Simulation summary

formula, symmetry, method, result
LaRh2Si, Cmcm, r2SCAN meta-GGA, unscreened plasma energy of free electrons 3.23 eV; least unscreened plasma energy over polarisations 2.40 eV; lowest plasmon 14.04 eV; sunlight absorbed by an opaque piece 45 %; daylight through a 10 nm film 23 %; width of hyperbolic range 0.00 eV
Hf2Ru5B4, Pbam, r2SCAN meta-GGA, unscreened plasma energy of free electrons 2.34 eV; least unscreened plasma energy over polarisations 1.38 eV; lowest plasmon 23.30 eV; sunlight absorbed by an opaque piece 51 %; daylight through a 10 nm film 20 %; width of hyperbolic range 0.00 eV
tetragonal Ca2Au3Zn5, P-4m2, r2SCAN meta-GGA, unscreened plasma energy of free electrons 5.85 eV; least unscreened plasma energy over polarisations 4.34 eV; lowest plasmon 10.03 eV; plasmonic quality −ε1/ε2 at 633 nm 1.0; sunlight absorbed by an opaque piece 24 %; daylight through a 10 nm film 35 %
tetragonal WNiRhIr, I-4m2, r2SCAN meta-GGA, unscreened plasma energy of free electrons 4.96 eV; least unscreened plasma energy over polarisations 4.72 eV; sunlight absorbed by an opaque piece 37 %; daylight through a 10 nm film 13 %; width of hyperbolic range 0.00 eV; mean interband ε2 from 800 to 2500 nm 44